DFT results

C15 Zn2Mg, -1% isotropic strain within the (001) plane; r²SCAN; electronic density of states near the Fermi level (within about 0.2 eV): 0.212 states/eV per atom; E(ε) − E(0): 1.896 meV per atom; average in-plane stress (tensile positive): -1.731 GPa
V2Ti3N5 [Immm]; WC; electronic density of states near the Fermi level (within about 0.2 eV): 0.629 states/eV per atom
TiAl [P-6m2], -0.8% biaxial strain in the (11-20) plane; LDA; electronic density of states near the Fermi level (within about 0.2 eV): 1.309 states/eV per atom; average Fermi velocity: 2.864 10⁵ m/s
3R-TaS2 [R3m], at 0.5 GPa; r²SCAN+D3(BJ); electronic density of states near the Fermi level (within about 0.2 eV): 0.741 states/eV per atom; average Fermi velocity: 2.720 10⁵ m/s
PtAg [P-6m2]; r²SCAN+rVV10; electronic density of states near the Fermi level (within about 0.2 eV): 0.362 states/eV per atom; average Fermi velocity: 9.185 10⁵ m/s; direction-averaged Drude plasma frequency: 7.345 eV; intraband plasma energy for polarisation parallel to the basal plane: 8.021 eV; unscreened plasma frequency along c: 5.759 eV; mean ρ0 × λ over crystal directions: 8.481 10⁻¹⁶ Ω m²
VSnTe4 [P2/m]; PBE (remark: not the ground state; doubtful: the run may have ended in a false, metastable or unconverged electronic or spin state); electronic density of states near the Fermi level (within about 0.2 eV): 0.658 states/eV per atom; largest atomic spin magnetic moment: 0.000 μB
MoVS2Se2 [P-6m2], under 3 GPa; PBE+D3(BJ); electronic density of states near the Fermi level (within about 0.2 eV): 0.284 states/eV per atom; spin polarization near the Fermi level: -8.75 %; largest atomic spin magnetic moment: 0.724 μB
CrNbCN [P3m1], +2% isotropic strain within the (11-20) plane; PBE; electronic density of states near the Fermi level (within about 0.2 eV): 0.202 states/eV per atom; E(ε) − E(0): 15.50 meV per atom; average in-plane stress (tensile positive): 12.70 GPa
ZnTi3 [Pmm2]; PBE; electronic density of states near the Fermi level (within about 0.2 eV): 1.099 states/eV per atom; average Fermi velocity: 1.428 10⁵ m/s
MnCoNi2 [Pmmm], -2.4% biaxial strain in the (001) plane, other dimensions held; PBE (remark: not the ground state); electronic density of states near the Fermi level (within about 0.2 eV): 1.079 states/eV per atom; average Fermi velocity: 2.337 10⁵ m/s; spin polarization near the Fermi level: -5.22 %; largest atomic spin magnetic moment: 2.895 μB; E(ε) − E(0): 16.35 meV per atom; average in-plane stress (tensile positive): -9.723 GPa
ZnCdSi [P-6m2], under 12 GPa; SCAN; electronic density of states near the Fermi level (within about 0.2 eV): 0.293 states/eV per atom
AgAl [R-3m], cell parameters taken from AlCu; r²SCAN; electronic density of states near the Fermi level (within about 0.2 eV): 0.288 states/eV per atom; average Fermi velocity: 8.643 10⁵ m/s
SnSiNSb [P3m1], under 2 GPa; LDA; electronic density of states near the Fermi level (within about 0.2 eV): 0.158 states/eV per atom; average Fermi velocity: 4.683 10⁵ m/s
Al2YGe2 [P-3m1]; PBEsol; electronic density of states near the Fermi level (within about 0.2 eV): 0.307 states/eV per atom; direction-averaged Drude plasma frequency: 4.743 eV; intraband plasma energy for polarisation parallel to the basal plane: 5.655 eV; unscreened plasma frequency along c: 1.880 eV; mean ρ0 × λ over crystal directions: 17.83 10⁻¹⁶ Ω m²; ρλ perpendicular to the c-axis: 12.73 10⁻¹⁶ Ω m²
AlB2-type hafnium diboride; PW91; electronic density of states near the Fermi level (within about 0.2 eV): 0.102 states/eV per atom
NiCoRuSi6 [Imm2]; RPBE; electronic density of states near the Fermi level (within about 0.2 eV): 0.411 states/eV per atom
Mo2W [Fmmm]; WC; electronic density of states near the Fermi level (within about 0.2 eV): 0.542 states/eV per atom; average Fermi velocity: 7.780 10⁵ m/s
InTiZrC [P-6m2]; LDA; electronic density of states near the Fermi level (within about 0.2 eV): 0.306 states/eV per atom
PtW [Cmmm], cell parameters taken from WAg; PBEsol; electronic density of states near the Fermi level (within about 0.2 eV): 1.226 states/eV per atom; average Fermi velocity: 4.439 10⁵ m/s
copper(I) selenide [Cmcm]; r²SCAN; electronic density of states near the Fermi level (within about 0.2 eV): 0.037 states/eV per atom
hcp Ag [P63/mmc], -3% biaxial strain in the (0001) plane; PBE; electronic density of states near the Fermi level (within about 0.2 eV): 0.287 states/eV per atom; average Fermi velocity: 13.52 10⁵ m/s; average in-plane stress (tensile positive): -5.637 GPa
vanadium nitride [P-6m2], cell parameters taken from NbN; r²SCAN (remark: doubtful); electronic density of states near the Fermi level (within about 0.2 eV): 0.154 states/eV per atom
Nb2Se3Te [P3m1], +2% isotropic strain within the (0001) plane; LDA; electronic density of states near the Fermi level (within about 0.2 eV): 0.966 states/eV per atom
Ge2ScGaTe5 [P3m1]; PBE; electronic density of states near the Fermi level (within about 0.2 eV): 0.403 states/eV per atom
AlInTi4C2 [P-6m2], -3% isotropic strain within the (0001) plane; PBEsol; electronic density of states near the Fermi level (within about 0.2 eV): 0.363 states/eV per atom; E(ε) − E(0): 30.09 meV per atom; average in-plane stress (tensile positive): -11.78 GPa
MnFe2 [P-3m1]; WC; electronic density of states near the Fermi level (within about 0.2 eV): 1.161 states/eV per atom; spin polarization near the Fermi level: 53.47 %; largest atomic spin magnetic moment: 2.084 μB
Ga4SbP3As2 [Cm], on the lattice of Ga4AlP3As2; revTPSS; electronic density of states near the Fermi level (within about 0.2 eV): 0.231 states/eV per atom
Ni5Ca [P6/mmm]; PBEsol; electronic density of states near the Fermi level (within about 0.2 eV): 1.222 states/eV per atom; spin polarization near the Fermi level: -48.73 %; largest atomic spin magnetic moment: 0.476 μB
ReVS3Se [P3m1]; PBE+D3(BJ); electronic density of states near the Fermi level (within about 0.2 eV): 0.732 states/eV per atom; spin polarization near the Fermi level: -6.94 %; largest atomic spin magnetic moment: 0.524 μB
TiPtS2Se2 [P-3m1], +3% biaxial strain in the (0001) plane; LDA (remark: doubtful); electronic density of states near the Fermi level (within about 0.2 eV): 0.349 states/eV per atom
VSi [Amm2], under uniaxial strain of +1% in the [001] direction, other dimensions fixed; r²SCAN; electronic density of states near the Fermi level (within about 0.2 eV): 0.511 states/eV per atom; average Fermi velocity: 4.685 10⁵ m/s
NbTaSe3 [P21/m]; LDA; electronic density of states near the Fermi level (within about 0.2 eV): 0.451 states/eV per atom